* cubic ordered Mg0.25Zn0.75Se (space group P-43m), O interstitial, an ordered alloy: r2SCAN with HSE06 band edges (remark: a lower state may be missing) zero-phonon line (ZPL) for electron capture at q = +1 2.46 eV, structural relaxation energy after a defect of charge +1 captures an electron 0.42 eV, mean phonon energy of the q → q − 1 electron-capture transition with q = +1 36 meV, lower bound on the HR factor for electron capture at charge +1 11.6, classical barrier for nonradiative electron capture in the +1 charge state 2.47 eV, FWHM at 300 K of the luminescence from electron capture by a centre of charge +1 0.37 eV
* cubic ordered In0.25Al0.75P (space group P-43m), Pt substitutional on Al, an ordered alloy: DD-RSH-CAM zero-phonon line (ZPL) for hole capture at q = -1 1.32 eV, Franck–Condon relaxation energy on hole trapping by the -1 charge state 0.23 eV, average phonon energy ⟨ħω⟩ for hole trapping at a defect of charge -1 33 meV, Huang–Rhys factor (lower bound) for hole capture in the -1 charge state 7.0, crossing-point barrier for nonradiative multiphonon hole capture by the center in charge state -1 1.32 eV, emission peak energy for radiative hole capture in charge state -1 1.10 eV